{"formula": "Q³ α-cristobalite SiO2(101) surface (4.9 SiOH nm⁻²)", "case": "band of the bend of OH bonded to Hf (2 modes per cell) at the reacting site before the step Hf-O-H* + Hf(NMe2)4 → Hf-O-Hf(NMe2)3* + HNMe2 (earlier: HfCl4 binds at O-H and loses Cl as HCl, then H2O replaces the grafted group's Cl with OH, releasing HCl (three times)), 1.6 nm² cell", "xc": "r2SCAN+rVV10", "remark": "such values missed their lab check in r2SCAN+rVV10; less sure, as it couples to atoms that were held", "harmonic wavenumber (intensity-weighted mean) [cm-1]": 645, "harmonic wavenumber with D in place of H [cm-1]": 480}